Computed values

SrPd₂Bi₂ intermetallic (space group P2₁/m)
functional: r2SCAN+rVV10
solar absorption efficiency of a flat surface: 41 %
−Re(ε)/Im(ε) at a wavelength of 350 nm: 0.00
second-largest principal plasma energy ħω_p as a fraction of the largest: 0.99

palladium telluride PdTe (space group Fm3̄m)
functional: DFT (r2SCAN)
solar absorption efficiency of a flat surface: 17 %
−Re(ε)/Im(ε) at a wavelength of 633 nm: 5.05
reflectance R at λ = 633 nm: 91 %
daylight transmittance at a film thickness of 10 nm: 58 %

CaPtIn₂ intermetallic (space group Cmcm)
functional: DFT (r2SCAN)
solar absorption efficiency of a flat surface: 41 %
−Re(ε)/Im(ε) at a wavelength of 633 nm: 0.17
reflectance R at λ = 633 nm: 54 %

HfBi intermetallic (space group Cmcm)
functional: DFT (r2SCAN)
solar absorption efficiency of a flat surface: 48 %
−Re(ε)/Im(ε) at a wavelength of 250 nm: 0.18
reflectance R at λ = 250 nm: 51 %
daylight transmittance at a film thickness of 10 nm: 21 %
ΔR between polarizations at 250 nm: 7 points
second-largest principal plasma energy ħω_p as a fraction of the largest: 0.96